Computed values

## an NbOI2-type monolayer of NbOCl2, at +1% biaxial strain, relaxed from a polar start
DFT (LDA) results
remark: not checked against measurements
2D stress along the metal-oxygen chain axis (positive if tensile): 1.28 N/m
2D stress along the halogen-bridged axis (positive if tensile): 0.72 N/m